Computed values

Task: estimate the r2SCAN ΔSCF on r2SCAN+rVV10 geometries result for a Pt atom (in C8H13Pt; bonded to 3 C, and to Ge of the surface) of reacted Pt(MeCp)Me3 (split into C8H13Pt (on Ge and Si) and CH3 (on Si)) on p(2×2) asymmetric-dimer phase of clean Si0.5Ge0.5(100) (coverage 0.82 × 10¹⁴ cm⁻²) (remark: not checked against measurements; one random arrangement of the alloy; other products may be lower; less sure, as electrons probably drifted into a level that the hole pulls down; less sure for a transition metal in a compound).
Answer: core-level Pt 4f7/2 binding-energy shift (relative to Pt bonded to 8 C in gaseous Pt(MeCp)Me3) -1.10 eV and final-state (screening) part of the Pt 4f7/2 shift (relative to Pt bonded to 8 C in gaseous Pt(MeCp)Me3) -2.07 eV